orthorhombic Co$_{4}$AgCu (space group Amm2, #38)
functional: r2SCAN
longitudinal speed of sound in a polycrystal: 5.042 km/s
transverse speed of sound in a polycrystal: 2.452 km/s
elastic Debye temperature: 357.3 K